Calculated properties

| compound | space group | method | remark | result |
|---|---|---|---|---|
| Pm-3m Cu3Au(100) on P4/nmm WO3(001) | - | r2SCAN+rVV10 with HSE06 band edges | this method failed a lab check: a barrier's change between two metals on one substrate | barrier height Φ_Bn -0.821 eV; barrier height Φ_Bp 2.49 eV |
| Ca₃PN(110) with a WC(101̄0) overlayer | - | r2SCAN+rVV10 | - | shortest interfacial contact distance 2.60 angstrom; dipole-induced potential shift at the interface 3.32 eV |
| Sb₂S₃(101) with a Bi₂Al₄O₉(001) overlayer, lattice match 2 | - | r2SCAN+rVV10 | - | ideal work of separation (W_sep) 0.189 J/m²; shortest interfacial contact distance 3.05 angstrom; dipole-induced potential shift at the interface 0.0227 eV |
| GaSb₀.₈₇₅As₀.₁₂₅–Al₀.₄₃₇₅Ga₀.₅₆₂₅As₀.₁₂₅Sb₀.₈₇₅ heterointerface, coherently strained to (001)-oriented InP | - | HSE06 + SOC | - | conduction band offset ΔE_c (positive if lower in the first layer) 0.123 eV; valence band offset ΔE_v (positive if lower in the second layer) 0.206 eV; calculated band gap E_g of the first layer 0.659 eV; calculated band gap E_g of the second layer 0.989 eV |
| NbB₂(0001) with a ThGe(100) overlayer, lattice match 3 | - | r2SCAN+rVV10 | - | ideal work of separation (W_sep) 3.29 J/m²; shortest interfacial contact distance 2.62 angstrom; work function of the film minus that of the substrate -0.810 eV |
| Si(110) with a MgF₂(110) overlayer | - | r2SCAN+rVV10 | - | ideal work of separation (W_sep) 0.832 J/m²; shortest interfacial contact distance 1.79 angstrom; dipole-induced potential shift at the interface -0.433 eV |
| 1L-In2Se3-tet/1L-PtSeS | - | r2SCAN+rVV10 with HSE06 band edges | - | conduction band offset ΔE_c (positive if lower in the bottom layer) 0.554 eV |
| Mo₃Te₄(101̄1) with a Pt(111) overlayer | - | r2SCAN+rVV10 | - | ideal work of separation (W_sep) 1.81 J/m²; shortest interfacial contact distance 2.51 angstrom; work function of the film minus that of the substrate 0.784 eV |
| tetragonal Se7 Te1 Zn8 | P4̄m2 | r²SCAN | - | bulk modulus B_0 63 GPa |
| 1L-W₀.₇₅Mo₀.₂₅S₂/1L-PtSe₂ | - | r2SCAN+rVV10 with HSE06 band edges | - | conduction band offset ΔE_c (positive if lower in the bottom layer) 0.228 eV |
| Cd contact on In₂AsP(110) | - | r²SCAN | - | interface energy 0.449 J/m² |
| Pm-3m CoAl(111) on Fm-3m PrH2(111) | - | r2SCAN+rVV10 | - | ideal work of separation (W_sep) 3.55 J/m²; shortest interfacial contact distance 1.56 angstrom; work function of the film minus that of the substrate 1.61 eV |
| cubic CuI(110) with a cubic HfO₂(110) overlayer | - | r2SCAN+rVV10 | - | ideal work of separation (W_sep) 0.636 J/m²; shortest interfacial contact distance 1.84 angstrom; dipole-induced potential shift at the interface -2.38 eV |
| Cu(100)/ZnIn₂Se₄(100) interface | - | r2SCAN+rVV10 with HSE06 band edges | this method failed a lab check: a barrier's change between two metals on one substrate | barrier height Φ_Bn 0.595 eV; barrier height Φ_Bp 1.22 eV |
| SnO₂(110) with a CdO(100) overlayer | - | r2SCAN+rVV10 | - | ideal work of separation (W_sep) 1.57 J/m²; shortest interfacial contact distance 2.08 angstrom; dipole-induced potential shift at the interface -3.14 eV |
| Ag₂BaSnS₄(010) with a Mg(101̄0) overlayer | - | r2SCAN+rVV10 | - | shortest interfacial contact distance 2.37 angstrom; dipole-induced potential shift at the interface -1.03 eV |
| cubic Ni₇Ir intermetallic | Fm3̄m | r²SCAN | - | mean atomic volume 11.2 Å^3/atom |
| BaSnO₃(100) with a MoSe₂(0001) overlayer | - | r2SCAN+rVV10 | - | ideal work of separation (W_sep) 0.542 J/m²; shortest interfacial contact distance 2.96 angstrom; dipole-induced potential shift at the interface -0.469 eV |
| R-3m RbNdSe2(0001) on Fd-3m Si(111), fit 2 | - | r2SCAN+rVV10 | - | shortest interfacial contact distance 3.43 angstrom |
| MgGeP₂(110)/RbDyO₂(101̄1) stack | - | r2SCAN+rVV10 with HSE06 band edges | 4f levels left out | valence band offset ΔE_v (positive if lower in the substrate) 2.69 eV; conduction band offset ΔE_c (positive if lower in the substrate) -0.264 eV |
| CrI₃(0001) with an Al(100) overlayer | - | r2SCAN+rVV10 | - | shortest interfacial contact distance 3.49 angstrom; dipole-induced potential shift at the interface -0.516 eV |
| ε-GaSe(0001)/Na₂Se(111) stack | - | r2SCAN+rVV10 with HSE06 band edges | - | valence band offset ΔE_v (positive if lower in the substrate) -0.642 eV; conduction band offset ΔE_c (positive if lower in the substrate) -1.81 eV |
| BaMg₂P₂(101̄1) with an Y₅Ge₃(101̄0) overlayer | - | r2SCAN+rVV10 | - | shortest interfacial contact distance 2.73 angstrom; dipole-induced potential shift at the interface 0.748 eV |
| MgF₂(110) with an InSb(110) overlayer | - | r2SCAN+rVV10 | - | ideal work of separation (W_sep) 0.568 J/m²; shortest interfacial contact distance 2.40 angstrom; dipole-induced potential shift at the interface -0.399 eV |